## alpha-quartz GeO2 [P3121], Al on Ge's site next to P on Ge's site, charge 0, atom: O with 1 P at 1.50 Å and 1 Al at 1.81 Å, 1.5 Å from the defect
HSE06 ΔSCF on r2SCAN geometries results
remark: such values missed their lab check
O 1s binding energy shift with respect to the pristine bulk: 0.69 eV

## indium gallium zinc oxide [R3m], H_i defect, ordered model, charge +1, no free-carrier scattering, 1e20 defects/cm³, 300 K, relaxation-time approximation
r2SCAN + T-matrix and Boltzmann transport results
remark: this method missed its lab check on dopants that give free carriers; the defect's scattering is probably a little low; the real, disordered material conducts heat much less well; rough, as an atom is too loosely held to be harmonic
phonon MFP Λ at κ_cum/κL = 50%: 200 nm